| Compound | Symmetry | Case | Functional | Remark | Result |
|---|---|---|---|---|---|
| Zr4O5N2 | I4cm | electrons | HSE06 with spin–orbit coupling | - | Seebeck coefficient at 900 K and a carrier concentration of 1e+18 cm⁻³ -607 μV K⁻¹; Seebeck coefficient at 900 K and a carrier concentration of 1e+19 cm⁻³ -410 μV K⁻¹; Seebeck coefficient at 900 K and a carrier concentration of 1e+20 cm⁻³ -218 μV K⁻¹; Seebeck coefficient at 900 K and a carrier concentration of 1e+21 cm⁻³ -63 μV K⁻¹ |
| ordered Hg<sub>0.25</sub>Cd<sub>0.75</sub>S | P-43m | mobile holes (h⁺) | HSE06 with spin–orbit coupling | - | Seebeck coefficient at 900 K and a carrier concentration of 1e+18 cm⁻³ 730 μV K⁻¹; Seebeck coefficient at 900 K and a carrier concentration of 1e+19 cm⁻³ 532 μV K⁻¹; Seebeck coefficient at 900 K and a carrier concentration of 1e+20 cm⁻³ 335 μV K⁻¹; Seebeck coefficient at 900 K and a carrier concentration of 1e+21 cm⁻³ 154 μV K⁻¹ |
| X1 phase yttrium monosilicate | - | mobile holes (h⁺) | r²SCAN with spin–orbit coupling | - | Seebeck coefficient at 900 K and a carrier concentration of 1e+18 cm⁻³ 786 μV K⁻¹; Seebeck coefficient at 900 K and a carrier concentration of 1e+19 cm⁻³ 588 μV K⁻¹; Seebeck coefficient at 900 K and a carrier concentration of 1e+20 cm⁻³ 390 μV K⁻¹; Seebeck coefficient at 900 K and a carrier concentration of 1e+21 cm⁻³ 190 μV K⁻¹ |
| α-lanthanum disulphide | - | negative charge carriers (e⁻) | r²SCAN with spin–orbit coupling | The undoped crystal's own electrons and holes change the coefficient by 10 μV/K or more up to 10¹⁸ per cm³ at 900 K, and the second set's often at heavier doping and lower temperature too. Those values hang on the gap, and on giving electrons and holes the same relaxation time. r2SCAN usually makes a gap too narrow. HSE06 gives these bands a gap of 1.33 eV | Seebeck coefficient at 900 K and a carrier concentration of 1e+18 cm⁻³ -457 μV K⁻¹; Seebeck coefficient at 900 K and a carrier concentration of 1e+19 cm⁻³ -336 μV K⁻¹; Seebeck coefficient at 900 K and a carrier concentration of 1e+20 cm⁻³ -155 μV K⁻¹ |
| Rb<sub>3</sub>AlO<sub>3</sub> | C2/m | negative charge carriers (e⁻) | r²SCAN with spin–orbit coupling | - | Seebeck coefficient at 900 K and a carrier concentration of 1e+18 cm⁻³ -520 μV K⁻¹; Seebeck coefficient at 900 K and a carrier concentration of 1e+19 cm⁻³ -324 μV K⁻¹; Seebeck coefficient at 900 K and a carrier concentration of 1e+20 cm⁻³ -144 μV K⁻¹ |
| ordered CdSe<sub>0.5</sub>S<sub>0.5</sub> | P-4m2 | negative charge carriers (e⁻) | HSE06 with spin–orbit coupling | - | Seebeck coefficient at 900 K and a carrier concentration of 1e+18 cm⁻³ -391 μV K⁻¹; Seebeck coefficient at 900 K and a carrier concentration of 1e+19 cm⁻³ -203 μV K⁻¹; Seebeck coefficient at 900 K and a carrier concentration of 1e+20 cm⁻³ -71 μV K⁻¹ |
| ordered Mg<sub>0.75</sub>Cd<sub>0.25</sub>Te | P-43m | mobile holes (h⁺) | HSE06 with spin–orbit coupling | - | Seebeck coefficient at 900 K and a carrier concentration of 1e+18 cm⁻³ 680 μV K⁻¹; Seebeck coefficient at 900 K and a carrier concentration of 1e+19 cm⁻³ 482 μV K⁻¹; Seebeck coefficient at 900 K and a carrier concentration of 1e+20 cm⁻³ 288 μV K⁻¹; Seebeck coefficient at 900 K and a carrier concentration of 1e+21 cm⁻³ 123 μV K⁻¹ |
| jeremejevite Al<sub>6</sub>(BO<sub>3</sub>)<sub>5</sub>F<sub>3</sub> | - | mobile holes (h⁺) | r²SCAN with spin–orbit coupling | The holes are so heavy that they may hop rather than move in bands, which the calculation assumes | Seebeck coefficient at 900 K and a carrier concentration of 1e+18 cm⁻³ 853 μV K⁻¹; Seebeck coefficient at 900 K and a carrier concentration of 1e+19 cm⁻³ 654 μV K⁻¹; Seebeck coefficient at 900 K and a carrier concentration of 1e+20 cm⁻³ 456 μV K⁻¹; Seebeck coefficient at 900 K and a carrier concentration of 1e+21 cm⁻³ 257 μV K⁻¹ |
| ZrCoP | Pnma | negative charge carriers (e⁻) | r²SCAN with spin–orbit coupling | The undoped crystal's own electrons and holes change the coefficient by 10 μV/K or more up to 10²⁰ per cm³ at 300 K, up to 10²¹ at 600 K and up to 10²¹ at 900 K, and the second set's often at heavier doping and lower temperature too. Those values hang on the overlap, and on giving electrons and holes the same relaxation time. r2SCAN can close a real gap. HSE06 gives these bands no gap | Seebeck coefficient at 900 K and a carrier concentration of 1e+18 cm⁻³ -29 μV K⁻¹; Seebeck coefficient at 900 K and a carrier concentration of 1e+19 cm⁻³ -30 μV K⁻¹; Seebeck coefficient at 900 K and a carrier concentration of 1e+20 cm⁻³ -33 μV K⁻¹; Seebeck coefficient at 900 K and a carrier concentration of 1e+21 cm⁻³ -60 μV K⁻¹ |
| Zr<sub>2</sub>FePdBi<sub>2</sub> | I-42d | negative charge carriers (e⁻) | HSE06 with spin–orbit coupling | - | Seebeck coefficient at 900 K and a carrier concentration of 1e+18 cm⁻³ -422 μV K⁻¹; Seebeck coefficient at 900 K and a carrier concentration of 1e+19 cm⁻³ -497 μV K⁻¹; Seebeck coefficient at 900 K and a carrier concentration of 1e+20 cm⁻³ -310 μV K⁻¹; Seebeck coefficient at 900 K and a carrier concentration of 1e+21 cm⁻³ -149 μV K⁻¹ |
| BaY<sub>2</sub>MgO<sub>5</sub> | Immm | mobile holes (h⁺) | r²SCAN with spin–orbit coupling | - | Seebeck coefficient at 900 K and a carrier concentration of 1e+18 cm⁻³ 852 μV K⁻¹; Seebeck coefficient at 900 K and a carrier concentration of 1e+19 cm⁻³ 654 μV K⁻¹; Seebeck coefficient at 900 K and a carrier concentration of 1e+20 cm⁻³ 456 μV K⁻¹; Seebeck coefficient at 900 K and a carrier concentration of 1e+21 cm⁻³ 258 μV K⁻¹ |
| CaAl<sub>2</sub>Te<sub>4</sub> | P4/nbm | negative charge carriers (e⁻) | r²SCAN with spin–orbit coupling | - | Seebeck coefficient at 900 K and a carrier concentration of 1e+18 cm⁻³ -540 μV K⁻¹; Seebeck coefficient at 900 K and a carrier concentration of 1e+19 cm⁻³ -346 μV K⁻¹; Seebeck coefficient at 900 K and a carrier concentration of 1e+20 cm⁻³ -175 μV K⁻¹; Seebeck coefficient at 900 K and a carrier concentration of 1e+21 cm⁻³ -57 μV K⁻¹ |
| BaCuScS<sub>3</sub> | Cmcm | negative charge carriers (e⁻) | r²SCAN with spin–orbit coupling | The undoped crystal's own electrons and holes change the coefficient by 10 μV/K or more up to 10¹⁸ per cm³ at 900 K, and the second set's often at heavier doping and lower temperature too. Those values hang on the gap, and on giving electrons and holes the same relaxation time. r2SCAN usually makes a gap too narrow. HSE06 gives these bands a gap of 1.76 eV | Seebeck coefficient at 900 K and a carrier concentration of 1e+18 cm⁻³ -592 μV K⁻¹; Seebeck coefficient at 900 K and a carrier concentration of 1e+19 cm⁻³ -420 μV K⁻¹; Seebeck coefficient at 900 K and a carrier concentration of 1e+20 cm⁻³ -230 μV K⁻¹; Seebeck coefficient at 900 K and a carrier concentration of 1e+21 cm⁻³ -82 μV K⁻¹ |
| CsICl2 | R-3m | holes | r²SCAN with spin–orbit coupling | - | Seebeck coefficient at 900 K and a carrier concentration of 1e+18 cm⁻³ 796 μV K⁻¹; Seebeck coefficient at 900 K and a carrier concentration of 1e+19 cm⁻³ 598 μV K⁻¹; Seebeck coefficient at 900 K and a carrier concentration of 1e+20 cm⁻³ 399 μV K⁻¹; Seebeck coefficient at 900 K and a carrier concentration of 1e+21 cm⁻³ 200 μV K⁻¹ |
| Cd(OH)Cl (cadmium chloride hydroxide) | P6<sub>3</sub>mc | mobile holes (h⁺) | HSE06 with spin–orbit coupling | - | Seebeck coefficient at 900 K and a carrier concentration of 1e+18 cm⁻³ 872 μV K⁻¹; Seebeck coefficient at 900 K and a carrier concentration of 1e+19 cm⁻³ 674 μV K⁻¹; Seebeck coefficient at 900 K and a carrier concentration of 1e+20 cm⁻³ 475 μV K⁻¹; Seebeck coefficient at 900 K and a carrier concentration of 1e+21 cm⁻³ 277 μV K⁻¹ |
| M'-lutetium orthotantalate | - | negative charge carriers (e⁻) | r²SCAN with spin–orbit coupling | - | Seebeck coefficient at 900 K and a carrier concentration of 1e+18 cm⁻³ -798 μV K⁻¹; Seebeck coefficient at 900 K and a carrier concentration of 1e+19 cm⁻³ -599 μV K⁻¹; Seebeck coefficient at 900 K and a carrier concentration of 1e+20 cm⁻³ -401 μV K⁻¹; Seebeck coefficient at 900 K and a carrier concentration of 1e+21 cm⁻³ -208 μV K⁻¹ |